{"compound": "In3Ga3AsSb5", "space_group": "Pmm2", "method": "BEEF-vdW", "remark": "doubtful", "refractive index at 193 nm": 0.651}
{"compound": "monoclinic PbGeIn2F10", "space_group": "C2", "method": "HSE", "calculated smallest direct gap [eV]": 4.690}
{"compound": "double perovskite Ba2YSbO6", "space_group": "Fm-3m", "system": "+6.75% shear strain between [110] and [001]", "method": "r²SCAN0", "calculated smallest direct gap [eV]": 6.918}
{"compound": "trigonal SnGeSi2O8", "space_group": "P3", "method": "HSE06@PBE", "calculated band gap [eV]": 5.34}
{"compound": "orthorhombic ordered Al0.625Ga0.375N", "space_group": "C222", "method": "r²SCAN", "onset of strong absorption (10 per μm) [eV]": 5.328, "reflectance at 589 nm [%]": 16.53, "refractive index at 589 nm": 2.370, "extinction coefficient at 589 nm": 0.000, "refractive index at 193 nm": 3.216, "extinction coefficient at 193 nm": 0.483}
{"compound": "tetragonal MnIr8", "space_group": "I4/mmm", "method": "GGA-PBEsol", "volume [Å³ per atom]": 13.8}
{"compound": "hexagonal TiBi", "space_group": "P63/mmc", "system": "starting from the P63/mmc structure", "method": "LAK", "remark": "doubtful: it includes the strain energy of another functional's geometry", "formation energy [eV per atom]": 0.13}
{"compound": "rhombohedral NaLiCa2I6", "space_group": "R3", "method": "PET-OMat-S (machine-learned potential)", "shear modulus (Hill average) [GPa]": 7.23, "Young's modulus (Hill average) [GPa]": 18.84, "elastic constant C11 [GPa]": 24.05, "elastic constant C12 [GPa]": 11.02, "elastic constant C13 [GPa]": 11.82, "elastic constant C33 [GPa]": 26.63}
{"compound": "CrBiO3", "space_group": "Pm-3m", "method": "r²SCAN+rVV10", "remark": "not the ground state", "formation energy [eV per atom]": -1.76}
{"compound": "trigonal Hf4S4Se3Te", "space_group": "P3m1", "method": "mBEEF", "density of states within about 0.4 eV of the Fermi level [states/eV per atom]": 0.192}
{"compound": "trigonal Hf2MoSe2Te4", "space_group": "P3m1", "method": "OFR2", "remark": "doubtful: it includes the strain energy of another functional's geometry", "formation energy [eV per atom]": -0.61}
{"compound": "hexagonal krypton", "space_group": "P63/mmc", "experiment": "Kr (solid, Fm-3m): band gap = 11.6 eV (single crystal)", "method": "ωB97X", "calculated smallest direct gap [eV]": 12.93}